r2SCAN+rVV10 predicts that Ge7SiC8 (R3m) (at 1 GPa) has an electronic DOS in a window of about ±0.4 eV centered on the Fermi energy of 0.142 states/eV per atom.
BEEF-vdW gives trigonal TiMo₃S₆Te₂ (P3m1) (-1.6% biaxial strain in the (0001) plane) an electronic DOS in a window of about ±0.4 eV centered on the Fermi energy of 0.339 states/eV per atom, an E_strained − E_unstrained of 7.141 meV per atom and an average in-plane stress (σ_xx + σ_yy)/2 (tensile > 0) of -3.315 GPa.
r²SCAN gives orthorhombic Hf₄Fe₄Cu₂Rh₂AlIn₃ (Fmm2) (+1% biaxial strain in the (001) plane) an electronic DOS in a window of about ±0.4 eV centered on the Fermi energy of 0.657 states/eV per atom and a spin polarization ratio near the Fermi energy of -11.13 %.
vdW-DF gives trigonal Sc₃TeS₂ (P-3m1) an electronic DOS in a window of about ±0.4 eV centered on the Fermi energy of 0.618 states/eV per atom.
r2SCAN+SOC gives Mg2Sc2Pd3Pt9 (Fmm2) an electronic DOS in a window of about ±0.4 eV centered on the Fermi energy of 0.750 states/eV per atom.
r²SCAN predicts that monoclinic V₇Ga₂O₆ (C2/m) (on the lattice of Ti7Ga2O6) has an electronic DOS in a window of about ±0.4 eV centered on the Fermi energy of 0.577 states/eV per atom, a spin polarization ratio near the Fermi energy of 63.58 % and a largest atomic spin magnetic moment of 1.850 μB.
MS-B86bl predicts that HgGaC4N4S4 (I-4) has an electronic DOS in a window of about ±0.4 eV centered on the Fermi energy of 0.196 states/eV per atom.
GFN1-xTB (tight binding) gives orthorhombic PbSi₆C₃Ge₄ (Imm2) an electronic DOS in a window of about ±0.4 eV centered on the Fermi energy of 0.220 states/eV per atom.
r²SCAN predicts that Mn2CoGa3 (P4/mmm) has an electronic DOS in a window of about ±0.4 eV centered on the Fermi energy of 0.506 states/eV per atom and a largest atomic spin magnetic moment of 3.102 μB.
r²SCAN gives orthorhombic AgCuHgGeSe₄ (Ama2) an electronic DOS in a window of about ±0.4 eV centered on the Fermi energy of 0.390 states/eV per atom and an energy per atom referenced to the I-4 atomic arrangement of 81.88 meV per atom.
r2SCAN+rVV10 predicts that tetragonal Ta₅Sn₃ (I4/mcm) (remark: doubtful: the average over energy may be far from the value at the Fermi level itself, and can even change the other way) has an electronic DOS in a window of about ±0.4 eV centered on the Fermi energy of 0.511 states/eV per atom.
r²SCAN gives rhombohedral Y₂BiTe (R-3m) an electronic DOS in a window of about ±0.4 eV centered on the Fermi energy of 0.413 states/eV per atom.
r2SCAN+rVV10 gives orthorhombic Y₇Ni₂TeSe (Imm2) an electronic DOS in a window of about ±0.4 eV centered on the Fermi energy of 0.830 states/eV per atom.
HISS predicts that Ru6Cu2IrCo6 (Cm) (remark: not the ground state) has an electronic DOS in a window of about ±0.4 eV centered on the Fermi energy of 0.415 states/eV per atom, a spin polarization ratio near the Fermi energy of -26.95 % and a largest atomic spin magnetic moment of 2.410 μB.
GGA-PBEsol gives monoclinic FeNi₈Au₂ (C2/m) an electronic DOS in a window of about ±0.4 eV centered on the Fermi energy of 1.162 states/eV per atom, a spin polarization ratio near the Fermi energy of -54.51 % and a largest atomic spin magnetic moment of 2.799 μB.
GFN1-xTB (tight binding) predicts that trigonal NbW₃SSe₇ (P3m1) (at 4.5 GPa) has an electronic DOS in a window of about ±0.4 eV centered on the Fermi energy of 0.341 states/eV per atom.
GGA-PBEsol predicts that cubic La₃Cu₄Sn₄ (I-43m) (on the lattice of La3Cu4Ga4) has an electronic DOS in a window of about ±0.4 eV centered on the Fermi energy of 0.590 states/eV per atom.
r²SCAN predicts that triclinic Zr₂Ti₂Fe₂As₃ (P1) has an electronic DOS in a window of about ±0.4 eV centered on the Fermi energy of 0.604 states/eV per atom and an energy per atom referenced to the Amm2 atomic arrangement of 22.87 meV per atom.
MVS gives IrCr2PO8 (Cmmm) (remark: doubtful) an electronic DOS in a window of about ±0.4 eV centered on the Fermi energy of 0.231 states/eV per atom, a spin polarization ratio near the Fermi energy of 93.03 % and a largest atomic spin magnetic moment of 2.630 μB.
SOGGA gives C26H12Br4GaS14 (P21/m) (+0.8% biaxial strain in the (001) plane) an electronic DOS in a window of about ±0.4 eV centered on the Fermi energy of 0.057 states/eV per atom.
PBEsol+SOC predicts that cubic Zr₄Ni₅Ag₃Sn₄ (P-43m) has an electronic DOS in a window of about ±0.4 eV centered on the Fermi energy of 0.388 states/eV per atom.
DFT-LDA predicts that orthorhombic Ta₃W₂Ru (Cmmm) has an electronic DOS in a window of about ±0.4 eV centered on the Fermi energy of 0.513 states/eV per atom.
r²SCAN gives rhombohedral CaPd₄O₈ (R-3m) (remark: doubtful: the average over energy may be far from the value at the Fermi level itself, and can even change the other way) an electronic DOS in a window of about ±0.4 eV centered on the Fermi energy of 0.752 states/eV per atom.
N12 predicts that trigonal GaAl₂N₂As (P3m1) (+1.5% biaxial strain in the (10-10) plane) has an electronic DOS in a window of about ±0.4 eV centered on the Fermi energy of 0.207 states/eV per atom.
GGA-PBEsol gives tetragonal CrPt₉Au₂ (P4/mmm) (on the lattice of CrPt9Cu2) (remark: doubtful) an electronic DOS in a window of about ±0.4 eV centered on the Fermi energy of 1.062 states/eV per atom and a largest atomic spin magnetic moment of 2.080 μB.
MS0 predicts that Mg5Ag6Cd (Immm) has an electronic DOS in a window of about ±0.4 eV centered on the Fermi energy of 0.263 states/eV per atom.
HSE gives cubic CrAl₁₂ (Im-3) (on the lattice of CrPd12) an electronic DOS in a window of about ±0.4 eV centered on the Fermi energy of 0.290 states/eV per atom.
HISS gives FePdSe4 (P-1) an electronic DOS in a window of about ±0.4 eV centered on the Fermi energy of 0.382 states/eV per atom.
HSE gives D8m W₅Si₃ (at 3 GPa) an electronic DOS in a window of about ±0.4 eV centered on the Fermi energy of 0.429 states/eV per atom.
r²SCAN predicts that monoclinic Ge₅Si₅C₂ (Cm) has an electronic DOS in a window of about ±0.4 eV centered on the Fermi energy of 0.109 states/eV per atom.
GGA-PBEsol gives hexagonal TaWMo₂Co₁₂ (P-6m2) an electronic DOS in a window of about ±0.4 eV centered on the Fermi energy of 0.902 states/eV per atom, a spin polarization ratio near the Fermi energy of -3.41 % and a largest atomic spin magnetic moment of 0.258 μB.
GGA-PBEsol gives rhombohedral Zr₂Ti₂Ru₃N₇ (R3m) (-1.5% biaxial strain in the (0001) plane, other dimensions held) an electronic DOS in a window of about ±0.4 eV centered on the Fermi energy of 0.386 states/eV per atom, an E_strained − E_unstrained of 10.83 meV per atom and an average in-plane stress (σ_xx + σ_yy)/2 (tensile > 0) of -11.66 GPa.